Task: estimate the transition-state theory on r2SCAN+rVV10 result for Mn_1 on Ta(110) (remark: this method missed its lab check on barriers).
Answer: hopping rate per path in the easiest direction at 25 °C 3.2e+07 s⁻¹, hopping rate per path in the easiest direction at 100 °C 3.1e+08 s⁻¹, hopping rate per path in the easiest direction at 250 °C 4.1e+09 s⁻¹ and hopping rate per path in the easiest direction at 400 °C 1.7e+10 s⁻¹

Task: estimate the transition-state theory on RPBE with r2SCAN+rVV10's prefactor result for a single Ti adatom on Ag(111) (remark: the same calculation in r2SCAN+rVV10 missed its lab check on barriers; only a scale, as the barrier is under 3 kT).
Answer: hopping rate per path in the easiest direction at 25 °C 9.3e+11 s⁻¹, hopping rate per path in the easiest direction at 100 °C 1.1e+12 s⁻¹, hopping rate per path in the easiest direction at 250 °C 1.2e+12 s⁻¹ and hopping rate per path in the easiest direction at 400 °C 1.3e+12 s⁻¹

Q: What does transition-state theory on RPBE with r2SCAN+rVV10's prefactor give for F_1 on Cu(110) (remark: the same calculation in r2SCAN+rVV10 missed its lab check on barriers)?
A: The hopping rate per path in the easiest direction at 25 °C is 3.1e+06 s⁻¹, the hopping rate per path in the easiest direction at 100 °C is 5.6e+07 s⁻¹, the hopping rate per path in the easiest direction at 250 °C is 1.6e+09 s⁻¹ and the hopping rate per path in the easiest direction at 400 °C is 1e+10 s⁻¹.

Task: estimate the transition-state theory on RPBE result for Ru on Co(0001)-supported pseudomorphic bilayer Cu (one adatom) (remark: not checked against measurements; the added element's arrangement is assumed; only a scale, as the barrier is under 3 kT).
Answer: hopping rate per path in the easiest direction at 25 °C 2.5e+11 s⁻¹, hopping rate per path in the easiest direction at 100 °C 3.8e+11 s⁻¹, hopping rate per path in the easiest direction at 250 °C 5.9e+11 s⁻¹ and hopping rate per path in the easiest direction at 400 °C 7.6e+11 s⁻¹

Q: What does transition-state theory on r2SCAN+rVV10 give for a single Cu adatom on the Ru(0001) surface whose outermost layer is one-quarter Zr (remark: not checked against measurements; the added element's arrangement is assumed)?
A: The hopping rate per path in the easiest direction at 25 °C is 7.7 s⁻¹, the hopping rate per path in the easiest direction at 100 °C is 1700 s⁻¹, the hopping rate per path in the easiest direction at 250 °C is 850000 s⁻¹ and the hopping rate per path in the easiest direction at 400 °C is 2.6e+07 s⁻¹.

Task: estimate the transition-state theory on PBEsol result for a Rh self-adatom on Rh(111) with 25 at.% Au in the outermost layer (remark: not checked against measurements; functionals disagree on its spin; the added element's arrangement is assumed).
Answer: hopping rate per path in the easiest direction at 25 °C 1.0 s⁻¹, hopping rate per path in the easiest direction at 100 °C 300 s⁻¹, hopping rate per path in the easiest direction at 250 °C 200000 s⁻¹ and hopping rate per path in the easiest direction at 400 °C 7.1e+06 s⁻¹

Task: estimate the transition-state theory on RPBE with r2SCAN+rVV10's prefactor result for a single Cu adatom on Mo(110) with Ti in a quarter of its top layer (remark: not checked against measurements; the added element's arrangement is assumed).
Answer: hopping rate per path in the easiest direction at 25 °C 1.7e+06 s⁻¹, hopping rate per path in the easiest direction at 100 °C 2.8e+07 s⁻¹, hopping rate per path in the easiest direction at 250 °C 6.8e+08 s⁻¹ and hopping rate per path in the easiest direction at 400 °C 4e+09 s⁻¹

Task: estimate the transition-state theory on PBEsol result for a single Mo adatom on Ti(0001) (remark: the same calculation in r2SCAN+rVV10 missed its lab check on barriers; the search for paths was incomplete; a saddle lies slightly off the traced path; a lower route may have been missed; the program warned about an electronic state; functionals disagree on its spin).
Answer: hopping rate per path in the easiest direction at 25 °C 2.4e+08 s⁻¹, hopping rate per path in the easiest direction at 100 °C 1.4e+09 s⁻¹, hopping rate per path in the easiest direction at 250 °C 1.1e+10 s⁻¹ and hopping rate per path in the easiest direction at 400 °C 3.4e+10 s⁻¹

Q: What does transition-state theory on rev-vdW-DF2 with r2SCAN+rVV10's prefactor give for an individual molybdenum atom adsorbed on Si(111) whose outermost atoms are each terminated by one chlorine atom (remark: the same calculation in r2SCAN+rVV10 missed its lab check on barriers; it has partly or wholly broken a bond of the surface; assumes that the spin changes freely along the path)?
A: The hopping rate per path in the easiest direction at 25 °C is 6.6e-06 s⁻¹, the hopping rate per path in the easiest direction at 100 °C is 0.029 s⁻¹, the hopping rate per path in the easiest direction at 250 °C is 410 s⁻¹ and the hopping rate per path in the easiest direction at 400 °C is 82000 s⁻¹.

Task: estimate the transition-state theory on PBEsol with r2SCAN+rVV10's prefactor result for a single Cu adatom on 1 ML pseudomorphic Rh/Ir(111) (remark: not checked against measurements; the added element's arrangement is assumed).
Answer: hopping rate per path in the easiest direction at 25 °C 1.3e+10 s⁻¹ and hopping rate per path in the easiest direction at 100 °C 3.5e+10 s⁻¹

Task: estimate the transition-state theory on PBEsol with r2SCAN+rVV10's prefactor result for Ru on W(110)-supported pseudomorphic bilayer Ag (one adatom) (remark: not checked against measurements; the adatom is partly embedded, or the surface buckles under it; probably depends on the cell's size; the added element's arrangement is assumed).
Answer: hopping rate per path in the easiest direction at 25 °C 13000 s⁻¹, hopping rate per path in the easiest direction at 100 °C 630000 s⁻¹, hopping rate per path in the easiest direction at 250 °C 5.1e+07 s⁻¹ and hopping rate per path in the easiest direction at 400 °C 5.8e+08 s⁻¹

Task: estimate the transition-state theory on r2SCAN+rVV10 result for a single rhodium adatom on a bare GaN(10-10) surface (remark: this method missed its lab check on barriers; the search for paths was incomplete).
Answer: hopping rate per path in the easiest direction at 25 °C 1.9e+09 s⁻¹, hopping rate per path in the easiest direction at 100 °C 7.7e+09 s⁻¹, hopping rate per path in the easiest direction at 250 °C 3.7e+10 s⁻¹ and hopping rate per path in the easiest direction at 400 °C 8.7e+10 s⁻¹

Task: estimate the transition-state theory on PBEsol result for a single Mo adatom on 1 ML pseudomorphic Ag/Pt(111) (remark: not checked against measurements; the added element's arrangement is assumed; only a scale, as the barrier is under 3 kT).
Answer: hopping rate per path in the easiest direction at 25 °C 2.3e+11 s⁻¹, hopping rate per path in the easiest direction at 100 °C 3.3e+11 s⁻¹, hopping rate per path in the easiest direction at 250 °C 5e+11 s⁻¹ and hopping rate per path in the easiest direction at 400 °C 6.2e+11 s⁻¹

Task: estimate the transition-state theory on rev-vdW-DF2 result for a single W adatom on monolayer h-BN (remark: the same calculation in r2SCAN+rVV10 missed its lab check on barriers; the prefactor is assumed, and may be tenfold off; only a scale, as the barrier is under 3 kT).
Answer: hopping rate per path in the easiest direction at 25 °C 4.6e+12 s⁻¹, hopping rate per path in the easiest direction at 100 °C 6.1e+12 s⁻¹, hopping rate per path in the easiest direction at 250 °C 9.1e+12 s⁻¹ and hopping rate per path in the easiest direction at 400 °C 1.2e+13 s⁻¹

Q: What does transition-state theory on r2SCAN+rVV10 give for a single Mo adatom on Nb(100) (remark: this method missed its lab check on barriers)?
A: The hopping rate per path in the easiest direction at 25 °C is 1.3e-08 s⁻¹, the hopping rate per path in the easiest direction at 100 °C is 0.00017 s⁻¹, the hopping rate per path in the easiest direction at 250 °C is 8.9 s⁻¹ and the hopping rate per path in the easiest direction at 400 °C is 3700 s⁻¹.

Q: What does transition-state theory on r2SCAN+rVV10 give for a single molybdenum adatom on a bare MgO(100) surface (remark: this method missed its lab check on barriers; only a scale, as the barrier is under 3 kT)?
A: The hopping rate per path in the easiest direction at 400 °C is 6.2e+10 s⁻¹.